Calculated properties

crystal  symmetry  system  theory  remark  result
ScRu2CoGa4  R-3m  (11-20) surface, 6.4 Å film  PBEsol  -  density of states N(E) averaged over approximately EF ± 0.2 eV 0.774 states/eV per atom
Ga1 La3 Zn2  Cmmm  -  mBEEF  -  density of states N(E) averaged over approximately EF ± 0.2 eV 1.082 states/eV per atom
Au4 In3 Sb3  P3m1  -  r²SCAN  -  density of states N(E) averaged over approximately EF ± 0.2 eV 0.369 states/eV per atom
Ir4 Nb5 Pd1  P4/mmm  -  mBEEF  -  density of states N(E) averaged over approximately EF ± 0.2 eV 0.793 states/eV per atom
Ag1 In4(001)  I4/m  thickness t = 9.8 Å  r²SCAN  doubtful: the cells may differ in a second way, such as a distortion that only some of them made, so their differences needn't come from the stated change  density of states N(E) averaged over approximately EF ± 0.2 eV 0.369 states/eV per atom
SnMoSe4  Cm  sheet, 2 layers  rVV10  -  density of states N(E) averaged over approximately EF ± 0.2 eV 0.432 states/eV per atom
Ca1 Pt2 Sc1 Ti1(100)  I-4m2  thickness t = 8.7 Å  PBEsol  -  density of states N(E) averaged over approximately EF ± 0.2 eV 1.157 states/eV per atom
Au1 Cu2 Sn3(11-20)  R-3  thickness t = 10.9 Å  r²SCAN+SOC  -  density of states N(E) averaged over approximately EF ± 0.2 eV 0.383 states/eV per atom
Co3 Ni1  P63/mmc  -  LDA  -  density of states N(E) averaged over approximately EF ± 0.2 eV 0.719 states/eV per atom; spin polarization near EF -52.94 %; max. atomic spin moment ms 1.568 μB
Ba1 In5 Rh2(010)  Immm  thickness t = 15.6 Å  HSE06  -  density of states N(E) averaged over approximately EF ± 0.2 eV 0.434 states/eV per atom
Al3 Ir1 La1(100)  I4mm  thickness t = 10.7 Å  HSE06  -  density of states N(E) averaged over approximately EF ± 0.2 eV 0.554 states/eV per atom
In2SSeTe  Cm  -  HSE06+D3(BJ)  -  density of states N(E) averaged over approximately EF ± 0.2 eV 0.211 states/eV per atom
NiCu5  P-3m1  (11-20) surface, 3.8 Å film  HSE12s  doubtful  density of states N(E) averaged over approximately EF ± 0.2 eV 0.218 states/eV per atom
Nd1 Ni2 P2  I4/mmm  -  r²SCAN  -  density of states N(E) averaged over approximately EF ± 0.2 eV 0.395 states/eV per atom; spin polarization near EF 9.61 %; max. atomic spin moment ms 3.088 μB
ordered LaGa0.8Al0.2(101)  P4/mmm  thickness t = 10.9 Å  PBEsol  -  density of states N(E) averaged over approximately EF ± 0.2 eV 0.832 states/eV per atom
Cu1 Si1 Y1(11-20)  P-6m2  thickness t = 4.1 Å  TM  -  density of states N(E) averaged over approximately EF ± 0.2 eV 0.587 states/eV per atom